First-principles data

Crystal; Case; Method; Remark; Result
hydroxylated wurtzite ZnO(0001), with 5.6 bridging OH per nm²; ordered monolayer of the aminosilane C12H29NSi (O-H* + R-SiMe2(NMe2) → O-SiMe2R* + HNMe2, R = octyl), 2.77 molecules per square nanometre, with 1 in the computational cell; rev-vdW-DF2; "not checked against measurements; the polar slab has an unscreened field"; "average reaction energy per adsorbate (uncoated surface and gas as reference, negative = favourable) -1.29 eV; areal reaction energy ΔE/A (uncoated surface and gas as reference, ΔE < 0 favorable) -3.6 eV/nm²"
pristine RuO2(110); ordered monolayer of the carboxylic acid C7H6O2 (R-COOH → RCOO* + H*, R = phenyl, H* on a surface anion), 5.1 molecules per square nanometre, with 2 in the computational cell; rev-vdW-DF2; "not checked against measurements; r2SCAN+rVV10's magnetism here may be an artefact; not every molecule is bonded to the surface; protons moved, so the layer isn't quite the equation's product; without spin, though the layer may be magnetic"; "average reaction energy per adsorbate (uncoated surface and gas as reference, negative = favourable) -2.11 eV; areal reaction energy ΔE/A (uncoated surface and gas as reference, ΔE < 0 favorable) -10.8 eV/nm²"
clean Rh(111); ordered monolayer of the phosphonic acid C7H9O3P (R-PO(OH)2 → RPO3H* + ½ H2, R = benzyl), 4.02 molecules per square nanometre, with 2 in the computational cell; r2SCAN+rVV10 on rev-vdW-DF2 geometries; not checked against measurements; "average reaction energy per adsorbate (uncoated surface and gas as reference, negative = favourable) -2.14 eV; work function of the unfunctionalized surface 5.25 eV"
pristine MgO(100); ordered monolayer of the sulfonic acid C6H6O3S (R-SO3H → RSO3* + H*, R = phenyl, H* on a surface anion), 3.79 molecules per square nanometre, with 2 in the computational cell; BEEF-vdW on rev-vdW-DF2 geometries; not checked against measurements; average reaction energy per adsorbate (uncoated surface and gas as reference, negative = favourable) -2.11 eV
clean Ti(0001); ordered monolayer of the thiol C18H38S (R-SH → RS* + ½ H2, R = octadecyl), 4.49 molecules per square nanometre, with 1 in the computational cell; BEEF-vdW on rev-vdW-DF2 geometries; "not checked against measurements; r2SCAN+rVV10's magnetism here may be an artefact; without spin, though the layer may be magnetic"; average reaction energy per adsorbate (uncoated surface and gas as reference, negative = favourable) -3.55 eV
clean Cu(111); ordered monolayer of the alcohol C10H5F17O (R-OH → RO* + ½ H2, R = 1H,1H,2H,2H-perfluorodecyl), 3.04 molecules per square nanometre, with 1 in the computational cell; rev-vdW-DF2; not checked against measurements; "average reaction energy per adsorbate (uncoated surface and gas as reference, negative = favourable) -0.88 eV; areal reaction energy ΔE/A (uncoated surface and gas as reference, ΔE < 0 favorable) -2.7 eV/nm²; work function of the unfunctionalized surface 5.06 eV"
uncoated hexagonal La2O3 (0001); ordered monolayer of the phosphonic acid C8H19O3P (R-PO(OH)2 → RPO3H* + H*, R = octyl, H* on a surface anion), 4.99 molecules per square nanometre, with 2 in the computational cell; BEEF-vdW on rev-vdW-DF2 geometries; "not checked against measurements; protons moved, so the layer isn't quite the equation's product; includes a rearrangement of the surface"; average reaction energy per adsorbate (uncoated surface and gas as reference, negative = favourable) -2.17 eV
bare Nb(110); ordered monolayer of the phosphonic acid C18H39O3P (R-PO(OH)2 → RPO3H* + ½ H2, R = octadecyl), 4.34 molecules per nm², 1 per cell; r2SCAN+rVV10 on rev-vdW-DF2 geometries; not checked against measurements; "average reaction energy per adsorbate (uncoated surface and gas as reference, negative = favourable) -4.74 eV; work function of the unfunctionalized surface 4.67 eV"
clean Ir(111); ordered monolayer of the sulfonic acid C8H18O3S (R-SO3H → RSO3* + ½ H2, R = octyl), 3.93 molecules per square nanometre, with 1 in the computational cell; BEEF-vdW on rev-vdW-DF2 geometries; "not checked against measurements; a thicker slab probably binds a little more strongly"; average reaction energy per adsorbate (uncoated surface and gas as reference, negative = favourable) -1.03 eV
pristine ZrN(100); ordered monolayer of the carboxylic acid C13H26O2 (R-COOH → RCOO* + ½ H2, R = dodecyl), 3.18 molecules per square nanometre, with 1 in the computational cell; r2SCAN+rVV10 on rev-vdW-DF2 geometries; not checked against measurements; "average reaction energy per adsorbate (uncoated surface and gas as reference, negative = favourable) -4.01 eV; work function of the unfunctionalized surface 2.28 eV"
bare (101) surface of anatase TiO2; ordered monolayer of the carboxylic acid C8H8O2 (R-COOH → RCOO* + H*, R = benzyl, H* on a surface anion), 3.45 molecules per square nanometre, with 2 in the computational cell; BEEF-vdW on rev-vdW-DF2 geometries; not checked against measurements; average reaction energy per adsorbate (uncoated surface and gas as reference, negative = favourable) -1.21 eV
bare W(110); ordered monolayer of the phosphonic acid C11H23O3P (R-PO(OH)2 → RPO3H* + ½ H2, R = undec-10-enyl), 4.04 molecules per nm², 2 per cell; optB88-vdW on rev-vdW-DF2 geometries; not checked against measurements; average reaction energy per adsorbate (uncoated surface and gas as reference, negative = favourable) -3.96 eV